Computed values

Sc3NiZn2 (P-3m1), at 12 GPa by vdW-DF2 => mean atomic volume 16.5 Å3/atom